First-principles data

DFT (r2SCAN) gives PdSe (palladium selenide) (R3m) an elastic constant (C11) of 154 GPa, an elastic constant (C12) of 69.0 GPa, an elastic constant (C13) of 79.0 GPa, an elastic constant (C33) of 153 GPa, an elastic constant (C44) of 25.2 GPa and an elastic constant (C14) of -2.8 GPa.
r2SCAN+U predicts that V5O9 (vanadium oxide) (P1) has an elastic constant (C24) of -0.4 GPa, an elastic constant (C25) of 4.5 GPa, an elastic constant (C26) of 11.2 GPa, an elastic constant (C34) of -17.3 GPa, an elastic constant (C35) of 7.2 GPa and an elastic constant (C36) of -12.5 GPa.
DFT (r2SCAN) gives MgPd6Te2 (magnesium palladium telluride) (P-62m) an elastic constant (C11) of 162 GPa, an elastic constant (C12) of 113 GPa, an elastic constant (C13) of 115 GPa, an elastic constant (C33) of 115 GPa and an elastic constant (C44) of 29.8 GPa.
DFT (r2SCAN) predicts that FeSiB (C2/m) has an elastic constant (C46) of -12.6 GPa.
DFT (r2SCAN) predicts that La2ZrPd3Ge4 (lanthanum zirconium palladium germanide) (P-4m2) has an elastic constant (C11) of 153 GPa, an elastic constant (C12) of 84.9 GPa, an elastic constant (C13) of 87.7 GPa, an elastic constant (C33) of 152 GPa, an elastic constant (C44) of 44.4 GPa and an elastic constant (C66) of 34.5 GPa.
r2SCAN+rVV10 predicts that CaMg2Sb2 (calcium magnesium antimonide) (P-3m1) has an elastic constant (C11) of 88.5 GPa, an elastic constant (C12) of 30.1 GPa, an elastic constant (C13) of 22.6 GPa, an elastic constant (C33) of 76.4 GPa, an elastic constant (C44) of 31.8 GPa and an elastic constant (C14) of 3.7 GPa.
DFT (r2SCAN) predicts that the Cu-Ag-Au compound CuAgAu (C2/m) has an elastic constant (C44) of 41.1 GPa, an elastic constant (C55) of 42.1 GPa, an elastic constant (C66) of 31.2 GPa, an elastic constant (C15) of -10.1 GPa, an elastic constant (C25) of -6.8 GPa and an elastic constant (C35) of 22.5 GPa.
r2SCAN+U gives NiS3O9 (Cc) an elastic constant (C44) of 17.3 GPa, an elastic constant (C55) of 23.2 GPa, an elastic constant (C66) of 7.4 GPa, an elastic constant (C15) of -1.8 GPa, an elastic constant (C25) of -3.2 GPa and an elastic constant (C35) of 6.7 GPa.